According to r2SCAN+SOC, Sc₃C₂ [R3̄c] has a formation energy of -0.62 eV/atom.

According to LAK, NbHf₂C₃ [P3̄m1] (remark: doubtful: it includes the strain energy of another functional's geometry) has a formation energy of -0.95 eV/atom.

According to AM05, BeZn4S5 [I-4m2] has a formation energy of -0.78 eV/atom.

According to OFR2, Ti₈CN [Fm3̄m] has a formation energy of -0.59 eV/atom.

At the DFT (LDA) level, AuZr [P4/nmm] shows a formation energy of -0.62 eV/atom.

According to DFT-PBEsol, ordered CdS₀.₂₅Te₀.₇₅ [R3m] has a formation energy of -0.41 eV/atom.

According to DFT-HSE06, Cd₃SbBr₃ [Pm] has a formation energy of -0.73 eV/atom.

At the DFT-r2SCAN level, KFrBrCl [P2/m] shows a formation energy of -2.10 eV/atom.

According to DFT-PBEsol, ordered KSe₀.₅S₀.₅ [P6₃mc] has a formation energy of -0.93 eV/atom.

At the DFT-PBEsol level, Heusler TiPd2Sn [Fm-3m] shows a formation energy of -0.64 eV/atom.

At the mBEEF level, BeCdSe₂ [Cm] (remark: doubtful: it includes the strain energy of another functional's geometry) shows a formation energy of -0.72 eV/atom.

At the DFT-HSE06 level, Pd10ZnHg [C2/m] shows a formation energy of -0.25 eV/atom.

At the PET-OMAD-S (machine-learned potential) level, NaCsS [P6₃/mmc] shows a formation energy of -1.04 eV/atom.

According to DFT-r2SCAN, ZnLiRbO₂ [I4̄m2] has a formation energy of -1.72 eV/atom.

At the PET-OMAD-S (machine-learned potential) level, SrMg₂SbBi [P3m1] shows a formation energy of -0.69 eV/atom.

At the PET-OMat-S (machine-learned potential) level, CdScAsSe [R3m] shows a formation energy of -0.77 eV/atom.

According to DFT-HSE06, Al₂GaPSb₂ [P3m1] (remark: doubtful: it includes the strain energy of another functional's geometry) has a formation energy of -0.29 eV/atom.

According to SevenNet-l3i5+D3(BJ) (machine-learned potential), CsGeF₃ [P2₁/m] has a formation energy of -2.57 eV/atom.

According to SCAN, MgRuAgSi [F-43m] has a formation energy of -0.05 eV/atom.

According to DFT-r2SCAN, ordered K₀.₅Rb₁.₅PdH₂ [Amm2] has a formation energy of -0.30 eV/atom.

According to DFT-PBEsol, ordered Mg₀.₅Zn₀.₅Pd [Cmmm] has a formation energy of -0.64 eV/atom.

At the DFT-HSE06 level, Na5Ga2 [R-3m] shows a formation energy of 0.00 eV/atom.

At the DFT-HSE06 level, SrN₆ [Fddd] shows a formation energy of -0.09 eV/atom. Experiment gives it a formation enthalpy of 1.7 kcal/mol, or 0.0105 eV/atom.

At the r2SCAN+D3(BJ)-ATM level, YScCu2Ga2 [P-3m1] shows a formation energy of -0.60 eV/atom.

At the PET-OMAD-S (machine-learned potential) level, TiB [Cmcm] shows a formation energy of -0.89 eV/atom. In the lab, TiB (orthorhombic, Pnma) shows a formation enthalpy of -160.2 kJ/mol (298 K).

According to DFT-PBEsol, BaZnH2O2At2 [Cm] has a formation energy of -1.38 eV/atom.

At the DFT-r2SCAN level, ordered Na₀.₅Li₀.₅NiO₂ [P1̄] shows a formation energy of -1.46 eV/atom.

At the DFT-HSE06 level, Pb₂AlYMg [P3m1] shows a formation energy of -0.26 eV/atom.

At the DFT-r2SCAN level, CsNa2SbO4 [I-42m] shows a formation energy of -1.71 eV/atom.

At the DFT (LDA) level, LaCN₂Br [P2₁/m] shows a formation energy of -1.44 eV/atom.

At the AM05 level, ordered Au₃Ta₀.₅Nb₀.₅S₄ [P4̄m2] shows a formation energy of -0.33 eV/atom.

According to DFT-r2SCAN, ordered Cd₀.₇₅Zn₀.₂₅O [Cmmm] has a formation energy of -1.29 eV/atom.